First-principles data

Calculations on a surface Cu atom (bonded to 8 Cu, and to O of the adsorbate; 0.1 Å above the adsorbate-free surface's top heavy atom; one of 4 alike) beside intact adsorbed OH on clean Cu(100) surface (θ = 0.99 nm⁻²) with r2SCAN ΔSCF on r2SCAN+rVV10 geometries yield a BE(Cu 2p3/2) relative to the Fermi edge with single-line experimental calibration of 932.38 eV, a Cu 2p3/2 core-level shift with respect to the substrate line of -0.42 eV, an initial-state contribution to the Cu 2p3/2 core-level shift relative to the substrate peak of -0.68 eV and a Cu 2p3/2 core-level shift from the substrate line (final-state part only) of 0.26 eV.